r2SCAN+rVV10 gives the etch step (*O)2SiF2 + FNO(g) → (*O)SiF3 + *ONO (FNO breaking the Si-O back bond) on F-terminated α-quartz SiO₂(0001) (9.7 F/nm²) (1.44 nm² cell) an equilibrium length of the product's new Si-F bond of 1.56 Å and an equilibrium length of the product's new O-N bond of 1.65 Å. ωB97M-V//r2SCAN+rVV10 gives Ta(NtBu)(NEt2)3 adsorbed on amorphous InGaZnO4 with 6.9 OH per nm² (coverage 0.43 per nm², intact) (remark: not checked against measurements; one small patch, and a learned potential made the glass; the surface is metastable, as it has a lower form; a bond of the surface opens) an E_slab+ads − E_slab − E_ads,free of -1.79 eV. HISS gives a Mn(Hf) center in ZrHfO₄ (No. 7) (net spin 3 μB at charge 0 and 4 μB at charge -1) a total mass-weighted distortion ΔQ (0/-1) of 2.90 amu^½ Å and a largest single-atom relaxation between charge states 0 and -1 of 0.35 Å. HSE06 ΔSCF on r2SCAN+rVV10 geometries predicts that a surface Ga atom (bonded to 3 N, and to N of the adsorbate; 0.1 Å below the adsorbate-free surface's top heavy atom) beside reacted SiMe3(NMe2) (split into C4H12NSi (on Ga and N) and CH3 (on Ga)) on bare GaN(10-10) (coverage 1.01 per nm²) (remark: its lab check passed, but had no case like this; its calibration, in a metal, may not carry over; other products may be lower) has a Ga 2p3/2 BE (vs. E_vac of the adsorbate-free surface, one-point calibration to experiment) of 1121.71 eV. r2SCAN+rVV10 gives single Y atom on freestanding 1H-WS₂ monolayer with two adjacent S vacancies in the top S layer (where it lands from above) (remark: this method missed its lab check) a height relative to the layer mid-plane (negative below) of 2.32 Å. ωB97M-V//ωB97X-D3(BJ) predicts that the gas-phase dissociative electron attachment e⁻ + nBuSH → nBu⁻ + SH (parent molecule: 1-butanethiol) (remark: not checked against measurements) has an E_th (thermochemical, 0 K) of 3.18 eV. r2SCAN+rVV10 gives the reaction [C2H3O2]* + MoOCl4 → Cl* + [C2H3O2]MoOCl3* at a full inhibitor layer of acetic acid (bound by AcOH + OH* → C2H3O2* + H2O; 5.4 per nm²) on amorphous Al₂O₃ with 7.2×10¹⁴ OH/cm² (1.11 nm² cell) (remark: not checked against measurements; an unconfirmed saddle; one patch of a glass that a learned potential made; other bonds change too; the reference layer relaxed to a lower form; the slab has a lower form) a TS energy relative to separated reactants of 1.08 eV and an E_a from the adsorbed state of 2.10 eV. B2GP-PLYP-D3(BJ)//ωB97X-D3(BJ) predicts that the gas-phase dissociative electron attachment e⁻ + Co(SiCl3)(CO)4 → Co(SiCl3)(CO)3⁻ + CO (remark: not checked against measurements; the double hybrid and the other functionals disagree; spin-contaminated) has an E_th (thermochemical, 0 K) of 0.32 eV. LDA on r2SCAN+rVV10 geometries gives Nb-for-Ti substitution at the (100) 180° domain wall of tetragonal PbTiO₃ (with a and b clamped to SrTiO3, charge +1, defect at (0.5, 0.5, 0.5) of the non-polar parent's cell, one defect per 65 Å² of wall) (remark: not checked against measurements; uncorrected for its images' field, which can attract the wall) a domain-wall binding energy of the defect (positive = bound) of 0.028 eV and a magnitude of ΔE between the domains on either side of the wall of 0.002 eV. HSE06 ΔSCF on r2SCAN geometries gives an In atom (neighbours O at 2.06, 2.08, 2.15, 2.20, 2.25 and 2.57 Å; nearest metal In at 3.13 Å) in amorphous oxide of In and Ga in the atomic ratio 2:1 (defect-free, quenched sample 1) (remark: not checked against measurements; a learned potential made the glass) an In 3d core-level shift (CLS) from the mean In binding energy in the pristine film of -0.05 eV. r2SCAN ΔSCF on r2SCAN+rVV10 geometries gives a C atom (bonded to 2 H and 2 C) of intact adsorbed EtCOOH on bare Si(100), with buckled dimers (p(2×2)) (coverage 0.85 per nm²) a C 1s BE (vs. E_vac of the adsorbate-free surface, one-point calibration to experiment) of 289.50 eV. r2SCAN + Boltzmann transport with a constant mean free path predicts that rutile IrO₂ (r2SCAN structure) (remark: not checked against measurements) has a transverse orbital magnetoresistance Δρ/ρ at Bλ = 100 T nm (averaged over three axes) of 0.22 %, a transverse orbital magnetoresistance Δρ/ρ at Bλ = 1000 T nm (averaged over three axes) of 11 %, an ordinary (orbital) longitudinal magnetoresistance averaged over three axes at a field–mean-free-path product of 100 T nm of 0.10 % and an ordinary (orbital) longitudinal magnetoresistance averaged over three axes at a field–mean-free-path product of 1000 T nm of 6.0 %. r2SCAN+rVV10 predicts that wurtzite GaN co-doped with Be (25% of cation sites) and Si (25% of cation sites) (stress-free, one quasi-random Ga24Be12Si12N48 cell) has a mean Born effective charge of Ga, ⊥ c of 2.61 e, an average Born effective charge of Ga along the c axis of 2.75 e, a mean Born effective charge of Be, ⊥ c of 1.83 e, an average Born effective charge of Be along the c axis of 1.89 e, a mean Born effective charge of Si, ⊥ c of 3.14 e and an average Born effective charge of Si along the c axis of 3.29 e. ωB97X-D3(BJ) gives the gas-phase reaction Si(CH3)2(N(CH3)2)2 + cyclo[NHSiH2NHSiH2] → Si(CH3)2(N(CH3)2)(NHSiH2NHSiH2N(CH3)2) (second reactant: a molecular model of a silazane ring of two Si; surface modeled: silicon nitride) (remark: a structure keeps a stray imaginary mode) an entropy change from separated reactants to the transition state on the singlet potential energy surface at 298 K and 1 bar of -223.6 J/(mol K) and a zero-point energy correction to the activation enthalpy from separated reactants (singlet pathway) of 14.9 kJ mol⁻¹. DFT-HSE06 gives a stack of amorphous HfO2 and amorphous SiO2 between TiN(001) electrodes with 1.7 more O per nm² (interface 1 (with the amorphous HfO2)) (remark: one small model of the interface; this method failed its lab check on electron barriers) a hole barrier Φ_h (E_F to oxide VBM) of 4.18 eV. r2SCAN+rVV10 gives the reaction [C5H14NSi]* + HfCl4 → Cl* + [C5H14NSi]HfCl3* at a full inhibitor layer of (dimethylamino)trimethylsilane (bound by SiMe3(NMe2) → SiC5H14N* + ½ H2; 1.8 per nm²) on bare Pt(111) (1.67 nm² cell) a reacting Hf-N distance at the transition state of 2.37 Å, a reacting Hf-Cl distance at the transition state of 3.60 Å and a reacting Cl-Pt distance at the transition state of 2.34 Å. transition-state theory with Eckart tunneling on PBE0-D3(BJ)//ωB97X-D3(BJ) predicts that the gas-phase oxygen transfer Ru(tmm)(CO)2 + N2O → RuO(tmm)(CO)2 + N2 (tmm: trimethylenemethane) (remark: the same calculation in ωB97M-V missed its lab check on rates; needs a change of spin, so may be far slower) has a log₁₀ k_∞ at 100 °C (singlet PES, k_∞ in cm³ molec⁻¹ s⁻¹) of -31.9, a log₁₀ k_∞ at 200 °C (singlet PES, k_∞ in cm³ molec⁻¹ s⁻¹) of -27.9, a log₁₀ k_∞ at 300 °C (singlet PES, k_∞ in cm³ molec⁻¹ s⁻¹) of -25.2 and a log₁₀ k_∞ at 400 °C (singlet PES, k_∞ in cm³ molec⁻¹ s⁻¹) of -23.3. ωB97M-V/SMD//B3LYP-D4 predicts that the Si–O bond-breaking step in the wet etching of SiO₂ (modeled by the Si(OH)₃-OSi(OH)₃ cluster) by aqueous HF with acetic acid (3 further explicit waters, etchant at 1 mol/L, its parts already together, associative path) (remark: this method missed its lab check; the change with temperature is unreliable) has a maximum Gibbs energy rise from the reactants or any minimum to a later transition state at 80 °C of 62.2 kJ mol⁻¹ and a log10 of the Eyring rate constant per bond (s⁻¹) at 80 °C and 1 M preassociated etchant of 3.7. rev-vdW-DF2 gives Mo(cyclo[CCHCHCHCH]) adsorbed on Si-terminated Mo3Si(110) an adsorbate net charge from Bader charge analysis of -0.44 e, a ΔWF on adsorption, 1.35 nm² per adsorbate of -0.42 eV and a highest harmonic vibrational frequency of the adsorbate of 3151 1/cm. r2SCAN+rVV10//rev-vdW-DF2 gives the reaction Al(CH3)* → Al* + CH3* on Al-terminated γ-TiAl(110) (remark: the same calculation in rev-vdW-DF2 missed its lab check; the energy of spin polarization is rev-vdW-DF2's; the slab's lower magnetic state isn't used) an activation energy from the adsorbed reactant of 1.40 eV. binary-encounter-Bethe (BEB) theory on Hartree-Fock orbitals with an ωB97M-V threshold predicts that gaseous BBr3(NCMe) (name: (acetonitrile)tribromoboron) (remark: not checked against measurements) has a peak value of the total electron ionisation cross-section Q_ion of 20.0 Å² and an electron energy E_max at peak ionization cross section of 65 eV. HSE06 on r2SCAN+rVV10 geometries gives a Pca2_1 HfO₂ (110) slab in vacuum (4 cation layers) (polar axis c, bare) (remark: not checked against measurements; the k-mesh can miss a band edge) an ionisation energy I (mean of top and bottom faces) of 6.72 eV, an electron affinity E_vac − E_C (avg. of both sides) of 1.56 eV and a computed band gap (counting any surface states) of 5.2 eV. r2SCAN+rVV10 predicts that CoCp(CO)2 adsorbed on Ge(100)-(2×1), with one H on each dimer atom (coverage 0.78 per nm², intact) has a shortest non-bonded adsorbate C to surface H distance of 2.72 Å, a largest change in Co-C bond length on adsorption of 0.030 Å and a largest C-C bond length change upon adsorption of 0.017 Å. DFT (LDA) predicts that La,Ce-codoped t-Hf₀.₅Zr₀.₅O₂ (P42/nmc) with 6.25% La and 3.12% Ce on the cation sublattice and 1.56% of O sites vacant for charge compensation (stress-free, one quasi-random Zr15Hf14La2CeO63 cell) (remark: the same calculation in r2SCAN+rVV10 missed its lab check) has a mean static dielectric constant at fixed strain of 36.9, a lowest principal clamped static permittivity ε^S of 25.4, an intermediate principal component of the static permittivity tensor (clamped) of 37.9 and a largest eigenvalue of the static dielectric tensor at fixed strain of 47.4.